r2SCAN, of the electrons alone gives Cu2ZnBr4 (space group P-42m) a refractive index of 2.057 and a double refraction of 0.009. r2SCAN, of the electrons alone, at long wavelengths predicts that Sc2UO6 (space group P-31m) has a refractive index of 2.307 and a double refraction of 0.004. PBEsol, of the electrons alone, at long wavelengths predicts that Na3SbS4 (space group I-43m) has a refractive index of 2.255 and a double refraction of 0.000. r2SCAN, of the electrons alone, at long wavelengths gives TlLuS2 (space group R-3m) a refractive index of 2.593 and a double refraction of 0.134. r2SCAN, of the electrons alone predicts that VFeP (space group F-43m) has a refractive index of 4.888 and a double refraction of 0.000. r2SCAN, of the electrons alone predicts that K2PdAs2 (space group Cmcm) has a refractive index of 2.700. r2SCAN, of the electrons alone, at long wavelengths predicts that CuN3 (space group Cmcm) has a refractive index of 2.407 and a double refraction of 1.308. r2SCAN, of the electrons alone, at long wavelengths gives Ho2Ge2O7 (space group Fd-3m) a refractive index of 2.018 and a double refraction of 0.000. r2SCAN, of the electrons alone, at long wavelengths predicts that RhTaO4 (space group I4_1md) has a refractive index of 2.756 and a double refraction of 0.078. r2SCAN, of the electrons alone, at long wavelengths predicts that TaVO5 (space group Cc) has a refractive index of 2.183 and a double refraction of 0.165. r2SCAN, of the electrons alone, at long wavelengths predicts that AgPbMgF5 (space group Pm) has a refractive index of 1.715 and a double refraction of 0.092. r2SCAN, of the electrons alone, at long wavelengths predicts that La2MgTiO6 (space group P21/c) has a refractive index of 2.193 and a double refraction of 0.033.